First-principles data

[DD-r2SCANH with spin-orbit coupling] silver zinc gallium selenide (AgZnGaSe₃) in C222₁: calculated band gap = 1.7 eV
[r2SCAN meta-GGA] Zr2Nb2C3 in R-3m: calculated band gap = 0.0 eV
[r2SCAN meta-GGA] zinc-blende gallium monophosphide in F-43m: calculated band gap = 1.9 eV; vs measured: band gap 2.26 eV (zinc blende, indirect)
[r2SCANh] radium niobium oxide (Ra₅Nb₂O₁₀) in Cmc2₁: calculated band gap = 3.7 eV